First-principles data

Formula, Symmetry, System, Functional, Remark, Result
Bi2SSeCl2, "P3m1, #156", "Sb substituting for Bi (next to 3 Cl and 3 Se), 1 in 8", HSE06+D3, -, a-axis lattice constant 4.051 Å; unit cell dimension c 12.47 Å; average bond length at the dopant site (6 nearest neighbors) 2.859 Å; relative change in volume per atom -0.437 %
Ga5AlSb6, Pmm2, "In substituting for Ga (site 2 of 3), 1 in 10", r²SCAN, -, a-axis lattice constant 4.371 Å; unit-cell edge length b 13.11 Å; unit cell dimension c 6.163 Å; average bond length at the dopant site (4 nearest neighbors) 2.793 Å; relative change in volume per atom 1.741 %
Pb3Sn3SSe5, "P3m1, #156", -, r²SCAN, -, a-axis lattice constant 4.281 Å; unit cell dimension c 21.24 Å
thortveitite-type indium digermanate, "C2/m, #12", "Si substituting for Ge, 25% Si", HSE06, -, a-axis lattice constant 6.656 Å; unit-cell edge length b 8.797 Å; unit cell dimension c 4.888 Å; average bond length at the dopant site (4 nearest neighbors) 1.637 Å; relative change in volume per atom -2.098 %
YNi2GeP, "I4mm, #107", "Si substituting for Ge, 1 in 5", r²SCAN, -, a-axis lattice constant 3.930 Å; unit cell dimension c 9.565 Å; average bond length at the dopant site (5 nearest neighbors) 2.286 Å; relative change in volume per atom -0.754 %
SnGe9Si6, "R3m, #160", -, r²SCAN, -, a-axis lattice constant 3.988 Å; unit cell dimension c 78.15 Å
FeGa3, P42/mnm, "Cu substituting for Fe, 1 in 8", r²SCAN, doubtful, a-axis lattice constant 6.218 Å; unit cell dimension c 6.507 Å; average bond length at the dopant site (9 nearest neighbors) 2.520 Å; relative change in volume per atom 1.254 %
TaN, I41md, "S substituting for N, 1 in 18", r²SCAN, -, a-axis lattice constant 2.924 Å; unit cell dimension c 10.32 Å; average bond length at the dopant site (6 nearest neighbors) 2.346 Å; relative change in volume per atom 2.387 %
Ba2CuO2F, "R-3m, #166", "Mg substituting for Cu, 1 in 7", r²SCAN, -, a-axis lattice constant 4.211 Å; unit cell dimension c 25.41 Å; average bond length at the dopant site (2 nearest neighbors) 1.878 Å; relative change in volume per atom 0.769 %
In3Ga3AlSb7, "Cm, #8", -, r²SCAN, -, a-axis lattice constant 7.743 Å; unit-cell edge length b 4.470 Å; unit cell dimension c 25.73 Å
MgV4O10, Amm2, -, r²SCAN, -, a-axis lattice constant 11.18 Å; unit-cell edge length b 3.601 Å; unit cell dimension c 10.02 Å
Ba3ScPb2O9, "P-3m1, #164", "Sb substituting for Pb, 1 in 4", r²SCAN, -, a-axis lattice constant 5.946 Å; unit cell dimension c 7.312 Å; average bond length at the dopant site (6 nearest neighbors) 1.999 Å; relative change in volume per atom -2.475 %
PbSnSeTe, "Pmm2, #25", "Bi substituting for Te (next to 4 Pb and 2 Sn), 1 in 8", r²SCAN, -, a-axis lattice constant 4.413 Å; unit-cell edge length b 6.261 Å; unit cell dimension c 9.103 Å; average bond length at the dopant site (6 nearest neighbors) 3.189 Å; relative change in volume per atom 0.148 %
Fe4B3, "C2/c, #15", -, GGA-PBEsol, -, a-axis lattice constant 6.355 Å; unit-cell edge length b 4.924 Å; unit cell dimension c 7.540 Å; calculated density 7.338 g cm⁻³; nearest-neighbor distance averaged over all atoms 1.948 Å; angle β between the conventional lattice vectors a and c 101.1 °
Zr2InN, P63/mmc, "B substituting for N, 1 in 8", r²SCAN, -, a-axis lattice constant 3.322 Å; unit cell dimension c 14.85 Å; average bond length at the dopant site (6 nearest neighbors) 2.323 Å; relative change in volume per atom 1.537 %
ZrTi2V, P4/mmm, -, GGA-PBEsol, -, a-axis lattice constant 3.200 Å; unit cell dimension c 6.638 Å; calculated density 5.811 g cm⁻³; nearest-neighbor distance averaged over all atoms 2.732 Å; mean bond length at the Ti site for 13-fold coordination 2.929 Å
Ba2HfSe4, "P2_1/m, #11", "Zr substituting for Hf, 1 in 4", r²SCAN, -, a-axis lattice constant 7.474 Å; unit-cell edge length b 7.300 Å; unit cell dimension c 9.192 Å; average bond length at the dopant site (4 nearest neighbors) 2.513 Å; relative change in volume per atom 0.192 %
MgAg2SnSe4, I-4, "Cd substituting for Ag (site 2 of 2), 1 in 8", r²SCAN, -, a-axis lattice constant 6.119 Å; unit cell dimension c 11.86 Å; average bond length at the dopant site (4 nearest neighbors) 2.665 Å; relative change in volume per atom 1.234 %
Ca4Pd2N, "I4/mmm, #139", -, r²SCAN, -, a-axis lattice constant 4.713 Å; unit cell dimension c 14.69 Å
Ti5Ru4Rh, "P4/mmm, #123", -, r²SCAN, -, a-axis lattice constant 3.075 Å; unit cell dimension c 15.29 Å; calculated density 8.572 g cm⁻³; nearest-neighbor distance averaged over all atoms 2.648 Å; closest atom–atom distance 2.635 Å
Al2B4PAs5, "Cm, #8", -, r²SCAN, -, a-axis lattice constant 13.06 Å; unit-cell edge length b 3.532 Å; unit cell dimension c 8.730 Å
IrPtGe2, "P2_1/m, #11", -, r²SCAN, -, a-axis lattice constant 5.540 Å; unit-cell edge length b 3.690 Å; unit cell dimension c 6.248 Å; calculated density 13.85 g cm⁻³; nearest-neighbor distance averaged over all atoms 2.470 Å; angle β between the conventional lattice vectors a and c 90.48 °
In3GaAl3P7, Imm2, "Pb substituting for In (site 1 of 3), 1 in 6", r²SCAN, -, a-axis lattice constant 3.998 Å; unit-cell edge length b 4.011 Å; unit cell dimension c 40.09 Å; average bond length at the dopant site (4 nearest neighbors) 2.695 Å; relative change in volume per atom 1.566 %
NiAg2Cu5, "Pmmm, #47", "Pt substituting for Cu (next to 2 Ag and 10 Cu), 1 in 20", r²SCAN, -, a-axis lattice constant 2.689 Å; unit-cell edge length b 5.353 Å; unit cell dimension c 7.185 Å; average bond length at the dopant site (12 nearest neighbors) 2.691 Å; relative change in volume per atom 0.760 %